With r2SCAN, we obtain for interstitial F next to interstitial H in CaF2 (Fm-3m) (in its lowest form at each charge) (remark: not checked against measurements) an Ω_rel at q = 0 of 9.5 Å3, a strain derivative of the formation energy in charge state 0 under tensile biaxial strain in the (001) plane of -76 meV/%, a minimum ∂E_form/∂ε over orientations, uniaxial tension along [110] with lateral relaxation, charge state 0 of -36 meV/% and a maximum ∂E_form/∂ε over orientations, uniaxial tension along [110] with lateral relaxation, charge state 0 of -4 meV/%.
Calculations on the hydrogen–oxygen complex (H_i–O_i) in InGaZnO4 (IGZO) (P2/m) (ordered cations, ground-state configuration in each charge state) with r2SCAN (remark: not checked against measurements) yield a relaxation volume (charge state +1, electron reservoir at the VBM) of 15.6 Å3, a charge-state +1 relaxation volume, Fermi level pinned to the conduction band edge of 18.8 Å3, a dΔE_f/dε for (001) in-plane biaxial strain (positive in tension), q = +1, ε_F = 0 at the VBM of -1 meV/% and a formation energy strain slope, uniaxial tension ∥ [100], q = +1, E_F − E_VBM = 0 of -40 meV/%.